* Rb$_{2}$KAg$_{3}$Sb$_{2}$ in R-3m, No. 166, +2% (10-10) biaxial strain, out-of-plane dimension fixed: r2SCAN mean NN distance 3.134 angstrom, shortest Rb–X distance (X in the first shell) 3.682 angstrom, longest Rb bond length in the first coordination shell 4.170 angstrom
* Hg$_{2}$Mg$_{3}$S$_{4}$Se in R3m, No. 160, +4.5% [11-20]/[0001] shear strain: r2SCAN mean NN distance 2.486 angstrom, shortest Mg–X distance (X in the first shell) 2.442 angstrom, longest Mg bond length in the first coordination shell 2.546 angstrom
* RuZrVN$_{2}$ in R3m, No. 160, at the lattice parameters of RuZrNbN$_{2}$: r2SCAN mean NN distance 2.105 angstrom, average distance from the V site to its 3 nearest neighbors 2.119 angstrom
* Ba$_{2}$Sb$_{2}$O$_{7}$ in C2/m, No. 12, at the lattice parameters of Ba$_{2}$As$_{2}$O$_{7}$: r2SCAN mean NN distance 1.984 angstrom, average distance from the Sb site to its 4 nearest neighbors 1.872 angstrom
* double perovskite barium ferromolybdate in Fm-3m, No. 225, -2.4% (110) biaxial strain, out-of-plane dimension fixed: r2SCAN mean NN distance 2.113 angstrom, shortest Mo–X distance (X in the first shell) 1.930 angstrom, longest Mo bond length in the first coordination shell 1.941 angstrom
* NaSrHgBi in F-43m, No. 216, -4.5% (001) biaxial strain, out-of-plane dimension fixed: HSE06 mean NN distance 3.329 angstrom, shortest Hg–X distance (X in the first shell) 3.329 angstrom, longest Hg bond length in the first coordination shell 3.329 angstrom
* manganese aluminum boride MAB phase in Cmmm, No. 65, +2.4% (001) biaxial strain, out-of-plane dimension fixed: r2SCAN mean NN distance 2.030 angstrom, shortest B–X distance (X in the first shell) 1.767 angstrom, longest B bond length in the first coordination shell 1.767 angstrom
* MoCo$_{2}$Al in Fm-3m, No. 225, 90° spin spiral: PBEsol mean NN distance 2.518 angstrom
* PbTaNO2 in P4mm, #99, at the lattice parameters of CaTaNO2: HSE06 mean NN distance 2.053 angstrom, average distance from the Pb site to its 8 nearest neighbors 2.700 angstrom
* TiTaSTe$_{3}$ in P3m1, No. 156, at the lattice parameters of ZrTaSTe$_{3}$: r2SCAN+D3(BJ) mean NN distance 2.689 angstrom, average distance from the Ti site to its 6 nearest neighbors 2.760 angstrom
* LaIrBiO$_{6}$ in P-31c, No. 163, at the lattice parameters of LaIrSbO$_{6}$: r2SCAN mean NN distance 2.032 angstrom, average distance from the Bi site to its 6 nearest neighbors 2.133 angstrom
* NbMnNiAl in F-43m, on the lattice of NbMnIrAl: r2SCAN mean NN distance 2.636 angstrom, average distance from the Ni site to its 8 nearest neighbors 2.636 angstrom